First-principles data

Ba$_7$Sr$_6$Hg(O$_2$)$_{14}$ (P$\bar{1}$)
functional: HSE
computed band gap: 3.27 eV

BaB6 (Pm-3m)
functional: r2SCAN+rVV10
computed band gap: 0.00 eV

titanium tin oxide (TiSn$_2$O$_6$) (Cmm2)
functional: an optimally tuned hybrid with spin-orbit coupling
computed band gap: 4.37 eV

lanthanum magnesium silicide (La$_{12}$MgSi$_5$) (Immm)
functional: r²SCAN
computed band gap: 0.00 eV

calcium molybdenum sulfide (CaMo$_3$S$_4$) (P$\bar{1}$)
functional: HSE
computed band gap: 1.88 eV

La$_{18}$InSn$_4$VO$_{36}$ (P3)
functional: r²SCAN
computed band gap: 0.69 eV

intermetallic WIrAl (F$\bar{4}$3m)
functional: r²SCAN
computed band gap: 0.00 eV

PbCu$_{16}$Be$_7$Ge$_7$SiSe$_{32}$ (P$\bar{4}$2m)
functional: HSE
computed band gap: 0.96 eV

Na2SnGeP2 (Pmc21)
functional: HSE
computed band gap: 1.07 eV

magnesium mercury rhenium telluride (Mg$_7$Hg$_6$ReTe$_{14}$) (R3)
functional: HSE
computed band gap: 0.62 eV

manganese vanadium tungsten selenide (MnVW$_4$Se$_{12}$) (Amm2)
functional: HSE
computed band gap: 0.00 eV

AgS$_3$O$_{10}$ (C2/c)
functional: HSE
computed band gap: 2.17 eV

Cd2SiO3F2 (Cmc21)
functional: HSE
computed band gap: 3.83 eV

LiCuBeSnS4 (I-4)
functional: HSE
computed band gap: 2.34 eV

SrSc3InO2 (P4/nmm)
functional: r²SCAN
computed band gap: 0.00 eV

lithium bismuth telluride (Li$_7$BiTe$_2$) (I4/mmm)
functional: r2SCANh
computed band gap: 1.67 eV